DFT results

Q: What does r²SCAN give for S8Ti4V in C2/m, No. 12?
A: The maximum ρλ over the transport axes is 238 ×10⁻¹⁶ Ω m².

Task: estimate the r²SCAN result for LaAuAl6 in P4/mmm.
Answer: maximum ρλ over the transport axes 30.9 ×10⁻¹⁶ Ω m²

Q: What does r²SCAN give for Ta7Nb5 in Cmmm?
A: The maximum ρλ over the transport axes is 7.14 ×10⁻¹⁶ Ω m².

Q: What does r²SCAN give for BaGa4Pt in Cmcm, No. 63?
A: The maximum ρλ over the transport axes is 30.4 ×10⁻¹⁶ Ω m².

Task: estimate the r²SCAN result for Ge2NdRh2 in I4/mmm, No. 139.
Answer: maximum ρλ over the transport axes 20.3 ×10⁻¹⁶ Ω m²

Q: What does r²SCAN give for Ba2Si7Sr3 in P-62m, No. 189?
A: The maximum ρλ over the transport axes is 302 ×10⁻¹⁶ Ω m².

Task: estimate the r²SCAN result for Ta11W in Cmmm, No. 65.
Answer: maximum ρλ over the transport axes 7.08 ×10⁻¹⁶ Ω m²

Task: estimate the r²SCAN+rVV10 result for La6MnTe2 in P-62m, No. 189.
Answer: maximum ρλ over the transport axes 39.5 ×10⁻¹⁶ Ω m² and transport spin polarization Pt -41 %